- CH4 on Si(111) whose top Si atoms each carry one OH, molecularly adsorbed at 0.87 per nm²: r²SCAN+rVV10 (remark: an idealized termination) closest-contact distance between adsorbate C and surface H atoms not bonded to each other 2.39 Å, largest change in C–H bond distance upon adsorption 0.002 Å